{"compound": "FeCo6", "space_group": "R-3", "method": "WC", "net magnetization [μB per atom]": 1.72}
{"compound": "tetragonal Ta4C5", "space_group": "I4/m", "method": "PBE", "electronic DOS in a window of about ±0.2 eV centered on the Fermi energy [states/eV per atom]": 0.377}
{"compound": "monoclinic Hf2GeSi3N8", "space_group": "Cm", "method": "PBEsol", "remark": "doubtful: it includes the strain energy of another functional's geometry", "ΔE_mix vs. Imm2 Ge3Si3N8 and Imm2 Hf3Si3N8 [meV per atom]": 74.13}
{"compound": "orthorhombic SrCaIr2O6", "space_group": "Amm2", "method": "LAK", "electronic DOS in a window of about ±0.4 eV centered on the Fermi energy [states/eV per atom]": 0.236, "spin polarisation near the Fermi level [%]": -68.85, "maximum local spin moment [Bohr magnetons]": 0.652}
{"compound": "cubic CoFe(110) surface", "space_group": "Pm-3m", "system": "5.9 Å thick layer", "method": "PBE", "electronic DOS in a window of about ±0.2 eV centered on the Fermi energy [states/eV per atom]": 0.782, "spin polarisation near the Fermi level [%]": -51.55, "maximum local spin moment [Bohr magnetons]": 2.757}
{"compound": "rhombohedral Ga2SbBi(11-20) surface", "space_group": "R3m", "system": "11.2 Å thick layer", "method": "PBE", "E_vac − E_VBM [eV]": 4.24}
{"compound": "trigonal Al3P2As(11-20) surface", "space_group": "P3m1", "system": "9.8 Å thick layer", "method": "PBEsol", "E_vac − E_VBM [eV]": 5.57}
{"compound": "orthorhombic Sn3ZnO4", "space_group": "Pmm2", "method": "PBE+D3(BJ)", "mh* (harmonic average over directions) [m0]": 0.662, "Voigt–Reuss–Hill shear modulus [GPa]": 18.94, "isotropic Young's modulus in the Voigt–Reuss–Hill (VRH) scheme [GPa]": 47.12, "Poisson's ratio νH in the Hill approximation": 0.244}
{"compound": "ZrMoS4", "space_group": "Pmma", "system": "Br substituting for S (next to 2 Mo and 1 Zr), 12.5% Br", "method": "r²SCAN+rVV10", "electronic DOS in a window of about ±0.4 eV centered on the Fermi energy [states/eV per atom]": 0.425}
{"compound": "orthorhombic LiBiI4(110) surface", "space_group": "Imma", "system": "9.4 Å thick layer", "method": "PBE", "average nearest-neighbor distance [angstrom]": 2.940, "vertical distance between the film's topmost and bottommost nuclei [angstrom]": 7.248, "shortest interatomic distance [angstrom]": 2.824}
{"compound": "WTi3C4", "space_group": "R-3m", "system": "neutral W vacancy, 32-atom cell", "method": "PBEsol", "electronic DOS in a window of about ±0.4 eV centered on the Fermi energy [states/eV per atom]": 0.258}
{"compound": "Cd2SbPS6", "space_group": "Cm", "method": "PET-MAD-S 1.6+D3(BJ) (machine-learned potential)", "ΔHf [eV/atom]": -0.48}